First-principles data

Compound, Symmetry, System, Theory, Result
MgSn2ZnO4, P4/nmm, at p = 2 GPa, HSEsol, calculated band gap 1.84 eV
Sn2NbTiO6, I4mm, -, DFT-PBEsol, lattice constant a 5.591 Å; lattice constant c 8.258 Å; density 6.100 g/cm³; mean distance to the nearest neighbour 2.004 Å; shortest distance from O to its first shell of neighbours 1.788 Å; longest distance from O to its first shell of neighbours 2.027 Å